Within rev-vdW-DF2//r²SCAN+rVV10, the etch step (*Si)SiH2Cl + HF(g) → *SiH + SiH2ClF(g) (HF breaking the last Si-Si back bond) on Si(111) with a full layer of H, one on each top Si atom (surface unit cell of 1.15 nm²) (remark: not checked against measurements) is found to have an initial-state adsorption energy E_ads (negative values indicate binding) of -0.23 eV, a ΔE (separated reactants → separated products) of -0.99 eV, an energy of reaction from the isolated reactants to the adsorbed products, without desorption of -1.16 eV and an E_des of the gaseous product of 0.17 eV.